Simulation summary

## PtLi2C2 in P-3m1, under uniaxial strain of +0.5% in the [11-20] direction
r²SCAN results
c lattice constant: 5.187 Å
volumetric mass density: 5.839 g/cm3
average nearest-neighbor distance: 1.803 Å
shortest C–X distance (X in the first shell): 1.261 Å
first-shell C bond distance (max.): 1.261 Å
average strain perpendicular to the loading direction: -0.321 %

## tetragonal perovskite RuSrO3 in I4/mcm, under uniaxial strain of +2.4% in the [100] direction
PBEsol results
c lattice constant: 7.861 Å
volumetric mass density: 6.541 g/cm3
average nearest-neighbor distance: 2.088 Å
shortest Ru–X distance (X in the first shell): 1.965 Å
first-shell Ru bond distance (max.): 1.987 Å
average strain perpendicular to the loading direction: -0.759 %
experimental value: unstrained RuSrO3 (orthorhombic, Pnma): density = 6.484 g/cm³

## InGa6As7 in R3m, +0.8% biaxial strain in the (11-20) plane
PBEsol results
c lattice constant: 70.05 Å
volumetric mass density: 5.287 g/cm3
average nearest-neighbor distance: 2.473 Å
shortest As–X distance (X in the first shell): 2.454 Å
first-shell As bond distance (max.): 2.642 Å
lattice strain perpendicular to the (11-20) planes: -0.451 %

## Pb3Sn2S2Se3 in R3m, +1.5% biaxial strain in the (001) plane
PBEsol results
c lattice constant: 50.71 Å
volumetric mass density: 7.194 g/cm3
average nearest-neighbor distance: 2.967 Å
shortest S–X distance (X in the first shell): 2.889 Å
first-shell S bond distance (max.): 2.988 Å
lattice strain perpendicular to the (001) planes: -1.688 %